Computed values

Formula; Space group; Case; Functional; Remark; Surface energy γ [J/m^2]
Co2AsSb; Cm; (010) surface, 16.4 Å film; PBEsol; -; 1.40
ordered AlP₀.₅As₀.₅; R3m; (112̄0) facet, 9.9 Å thick film; PET-OMAD-S+D3(BJ) (machine-learned potential); -; 1.16
cubic cadmium selenide; F4̄3m; (110) facet, 6.4 Å thick film; PBE; doubtful: it includes the strain energy of another functional's geometry; 0.29
TiTaSi₄; C2/m; (100) facet, 6.8 Å thick film; r2SCAN; -; 1.59
hafnium silicate; F4̄3m; (110) facet, 8.7 Å thick film; PBEsol; doubtful: it includes the strain energy of another functional's geometry; 1.60
ordered CdS₀.₅Se₀.₅; P4/nmm; (100) facet, 8.0 Å thick film; PET-OMat-S (machine-learned potential); -; 0.16
1T-lithium titanium disulfide; P3̄m1; (101̄0) facet, 11.7 Å thick film; PBEsol; -; 0.68
ordered Hf₀.₅Ti₀.₅O₂; Pc; (010) facet, 15.0 Å thick film; PBE; -; 1.29